r2SCAN with spin-orbit coupling gives CdGaSbTe (space group R3m) an inversion energy by r2SCAN (negative if inverted) of 0.26 eV.